Computed values

TeSe in C2 by DFT (PBEsol) → shortest interatomic distance involving Te 2.660 Å
Te in C2/m by DFT (PBEsol) → shortest interatomic distance involving Te 3.144 Å